DFT results

## SrAc2S2H4 (I4/mmm)
PET-MAD-S 1.6+D3(BJ) (machine-learned potential) results
frequency of the lowest Γ-point optical mode (negative values denote imaginary frequencies): 57.57 cm-1

## Ti2ZnAl (P4/mmm)
PET-OMat-S (machine-learned potential) results
frequency of the lowest Γ-point optical mode (negative values denote imaginary frequencies): 147.8 cm-1

## Sc3AgIn2 (P4/mmm)
PET-MAD-S 1.6 (machine-learned potential) results
frequency of the lowest Γ-point optical mode (negative values denote imaginary frequencies): 67.06 cm-1

## Ti6Ga2C (Fm-3m)
PBEsol results
frequency of the lowest Γ-point optical mode (negative values denote imaginary frequencies): 109.7 cm-1

## BaFe2Si2 (I4/mmm)
PBEsol results
frequency of the lowest Γ-point optical mode (negative values denote imaginary frequencies): 117.6 cm-1

## NbMoCo4 (P-3m1)
SevenNet-0 (machine-learned potential) results
frequency of the lowest Γ-point optical mode (negative values denote imaginary frequencies): 40.69 cm-1

## Ti2In3 (P4/m)
PBEsol results
frequency of the lowest Γ-point optical mode (negative values denote imaginary frequencies): 96.80 cm-1

## HfTaC2 (P4/nmm)
PET-OMat-S (machine-learned potential) results
frequency of the lowest Γ-point optical mode (negative values denote imaginary frequencies): 110.5 cm-1